Crystal & Symmetry & Theory & Remark & Calculated band gap [eV] \\
\hline
NaTmO2 & R-3m & HSE06 & 4f levels left out & 5.94 \\
SbAs7Cl20 & P1 & HSE06 & - & 2.24 \\
Re2RuOs & P-6m2 & r2SCAN & - & 0.00 \\
ScTi$_{4}$N$_{5}$ & I4/mmm & r2SCAN & - & 0.00 \\